| Crystal | System | Functional | Remark | Result |
|---|---|---|---|---|
| loss of Br⁻ from MoBr2(CO) on gas-phase electron attachment to leave neutral MoBr(CO) | - | PBE0-D3(BJ)//ωB97X-D3(BJ) | not checked against measurements | thermochemical threshold energy at 0 K -0.27 eV |
| short-circuited TaN(111)/wz-GaN(0001)/TaN(111) heterostructure with each electrode terminated by its Ta plane | t = 8 cation layers, B1 TaN strain-matched to the film, single-domain state | r2SCAN+rVV10 | not checked against measurements; an interface reacted; a band edge is near the Fermi level in r2SCAN+rVV10, so carriers may spill into the film | out-of-plane zero-field polarization of the structure in the film's middle (counted from the layered hexagonal structure) 132.9 μC/cm²; electric displacement field in the film's middle 131.6 μC/cm² |